Computed values

Q: What does GGA-PBEsol give for a neutral gallium vacancy (V_Ga) (site 4 of 4) in Ga₂AlP₃ (Pm, No. 6) (relative to the pure elements, supercell of 24 atoms) (remark: doubtful)?
A: The formation enthalpy is 4.34 eV.

Q: What does r²SCAN+D3(BJ)-ATM give for WSTe (F-43m) (remark: doubtful: the cell's symmetry or starting geometry may have kept it from a lower structure)?
A: The density of electronic states g(E) within roughly 0.4 eV on either side of the Fermi level is 0.629 states/eV per atom.

Q: What does WC give for a cadmium atom occupying a thallium lattice site (Cd_Tl) in LuTlS₂ (R3̄m, No. 166) (site fraction 1/7)?
A: The theoretical largest energy gap near the Fermi level is 0.638 eV and the theoretical energy gap between occupied and unoccupied states is 0.000 eV.

Task: estimate the optB86b-vdW result for a germanium atom occupying an aluminum lattice site (Ge_Al) in TaPt₆Al (P4/mmm, No. 123) (site fraction 1/4).
Answer: density of electronic states g(E) within roughly 0.4 eV on either side of the Fermi level 0.401 states/eV per atom

Q: What does DFT-LDA give for Sc₂V₂O₇ (C2/m, No. 12)?
A: The maximum local spin moment is 1.049 μ_B.

Task: estimate the optB88-vdW result for a bromine atom occupying a sulfur lattice site (Br_S) (site 1 of 2) in a sheet of Zr₃S₅Te (site fraction 1/20) (remark: doubtful).
Answer: work function 5.13 eV

Q: What does r²SCAN give for Mg₂CdSe₃ (Cc, No. 9)?
A: The V/N is 27.0 A^3/atom.

Q: What does r²SCAN+D3(BJ) give for Pd₅SnTe₂ (I4/mmm, No. 139)?
A: The E_form is -0.45 eV per atom.

Task: estimate the HSE result for an iridium atom occupying a platinum lattice site (Ir_Pt) (site 4 of 4) in Ti₂Pt₉Zn (P4/mmm, No. 123) (site fraction 1/18).
Answer: density of electronic states g(E) within roughly 0.4 eV on either side of the Fermi level 0.405 states/eV per atom

Q: What does DFT-LDA give for a neutral Mo vacancy in W2MoS5Te (P3m1) (36-atom cell) (remark: doubtful: the moment doesn't fit the electron count, so bands are partly filled on this k-mesh)?
A: The theoretical energy gap between occupied and unoccupied states is 0.000 eV.

Q: What does DFT-LDA give for Sr₃Pd₂Al₉ (Immm, No. 71) (remark: doubtful: it includes the strain energy of another functional's geometry)?
A: The E_form is -0.47 eV per atom.

Task: estimate the r²SCAN result for a neutral barium vacancy (V_Ba) (site 2 of 2) in Ba₃Rh₂BiO₉ (P3̄m1, No. 164) (supercell of 30 atoms).
Answer: average nearest-neighbor outward relaxation at the defect site 0.053 angstrom and max. displacement of host atoms 0.155 angstrom